We ran r2SCAN on Al3In (I4/mmm) (remark: without LO-TO splitting) and found that its highest-frequency Γ mode without LO–TO splitting is 265 cm⁻¹.